PBE gives a 2D slab of ordered W0.5Mo0.5S2 a computed energy band gap of 1.72 eV.
HSE06 gives KTlAl2Cl8 (Cmmm) a computed energy band gap of 5.06 eV.
PBE0@PBE gives rhombohedral Li2NbBiO6 (R3) ((0001) biaxial strain, ε∥ = -3%, ε⊥ = 0) a computed energy band gap of 3.70 eV.
LDA predicts that orthorhombic SrSiS2F2 (Pmn21) has a computed energy band gap of 2.22 eV.
r²SCANh predicts that w-BN (P63mc) has a computed energy band gap of 6.47 eV. In the lab, BN (phase not stated) shows a band gap of 5.8 eV (298 K).
PBE predicts that rhombohedral ordered In0.5Al0.5Bi (R-3m) (+3% uniaxial strain parallel to [0001]) has a computed energy band gap of 0.00 eV.
GW (G₀W₀@PBEsol) gives orthorhombic B2NP (Pmm2) a computed energy band gap of 2.11 eV.
LDA predicts that Ag (C2/m) (-2.4% biaxial strain in the (001) plane) has a computed energy band gap of 0.00 eV. In the lab, unstrained Ag (phase not stated) shows a band gap of 0 eV (a metal, no gap).